Simulation summary

PBE0-D3(BJ)/SMD//B3LYP-D4 predicts that the aqueous oxidation of the Si-Si bond of SiH(OH)2-SiH3 (a cluster model of silicon) by H2O2 with NH3 (3 further explicit waters, etchant at 1 mol/L, its parts already together, multistep oxidation) (remark: this method missed its lab check) has a ΔG‡ at 25 °C (maximum rise in G from the reactants or any prior minimum) of 42.4 kJ mol⁻¹ and a log10 of the reaction rate per bond in 1/s from the Eyring equation at 25 °C with the preassociated etchant complex at 1 M of 5.4.
LC-ωPBE-D3(BJ)/SMD//B3LYP-D4 gives OH⁻-induced rupture of the Ge–Ge bond in the model SiGe cluster Ge(SiH3)2(OH)-GeH3 in water (3 further explicit waters, etchant at 1 mol/L, associative path) (remark: this method missed its lab check; ωB97M-V's barriers for Ge and SiGe are far above those from measured etch rates) a ΔG‡ at 25 °C (maximum rise in G from the reactants or any prior minimum) of 93.9 kJ mol⁻¹ and a log10 of the reaction rate per bond in 1/s from the Eyring equation at 25 °C with 1 M etchant of -3.7.
LC-ωPBE-D3(BJ)/SMD//B3LYP-D4 predicts that the aqueous cleavage of the Si-N bond of Si(NHSiH3)2(NH2)-NHSiH3 (a cluster model of silicon nitride) by HF with HCl (3 further explicit waters, etchant at 1 mol/L, its parts already together, associative path) (remark: this method missed its lab check; ωB97M-V's Si-N barriers are far below those from measured etch rates) has a ΔG‡ at 25 °C (maximum rise in G from the reactants or any prior minimum) of 27.5 kJ mol⁻¹ and a log10 of the reaction rate per bond in 1/s from the Eyring equation at 25 °C with the preassociated etchant complex at 1 M of 8.0.
DLPNO-CCSD(T)/CBS//B3LYP-D4 plus ωB97M-V/SMD solvation predicts that the aqueous cleavage of the Si-B bond of SiH2(OH)-BH3⁻ (a cluster model of boron-doped silicon) by F⁻ with NH4⁺ (3 further explicit waters, etchant at 1 mol/L, its parts already together, direct path with no adduct) (remark: this method missed its lab check) has a ΔG‡ at 25 °C (maximum rise in G from the reactants or any prior minimum) of 127.4 kJ mol⁻¹ and a log10 of the reaction rate per bond in 1/s from the Eyring equation at 25 °C with the preassociated etchant complex at 1 M of -9.5.
ωB97M-V/C-PCM//B3LYP-D4 gives the aqueous cleavage of the Si-O bond of Si(OH)-O at a bridgehead of the cage Si(OSiH2O)3SiH (a cluster model of SiO2) by water (helped by H3PO4) (3 further explicit waters, etchant at 1 mol/L, associative path) (remark: this method missed its lab check) a ΔG‡ at 25 °C (maximum rise in G from the reactants or any prior minimum) of 103.5 kJ mol⁻¹ and a log10 of the reaction rate per bond in 1/s from the Eyring equation at 25 °C with 1 M etchant of -5.3.
LC-ωPBE-D3(BJ)/SMD//B3LYP-D4 gives the GeH2(SiH3)-H cluster modelling SiGe, with its Ge-H bond oxidized by H2O2 + HF in aqueous solution (3 further explicit waters, etchant at 1 mol/L, its parts already together, one-step oxidation) (remark: this method missed its lab check; B3LYP-D4 and ωB97M-V disagree, so the saddle may be misplaced; ωB97M-V's barriers for Ge and SiGe are far above those from measured etch rates) a ΔG‡ at 25 °C (maximum rise in G from the reactants or any prior minimum) of 171.5 kJ mol⁻¹ and a log10 of the reaction rate per bond in 1/s from the Eyring equation at 25 °C with the preassociated etchant complex at 1 M of -17.3.
PBE0-D3(BJ)/SMD//B3LYP-D4 predicts that the aqueous oxidation of the Si-H bond of SiH2(GeH3)-H (a SiGe cluster model) by peracetic acid with HF (3 further explicit waters, etchant at 1 mol/L, its parts already together, multistep oxidation) (remark: this method missed its lab check) has a ΔG‡ at 25 °C (maximum rise in G from the reactants or any prior minimum) of 121.3 kJ mol⁻¹ and a log10 of the reaction rate per bond in 1/s from the Eyring equation at 25 °C with the preassociated etchant complex at 1 M of -8.5.
ωB97M-V/SMD//B3LYP-D4 predicts that the aqueous-phase reaction of H3PO4, aided by H3O⁺, with the silicon nitride model compound Si(NH2)2F-N(SiH3)2 to break the Si–N bond (3 further explicit waters, etchant at 1 mol/L, its parts already together, associative path) (remark: this method missed its lab check; probably overstates the barrier, as another protonated group would leave first; ωB97M-V's Si-N barriers are far below those from measured etch rates) has a ΔG‡ at 25 °C (maximum rise in G from the reactants or any prior minimum) of 32.5 kJ mol⁻¹ and a log10 of the reaction rate per bond in 1/s from the Eyring equation at 25 °C with the preassociated etchant complex at 1 M of 7.1.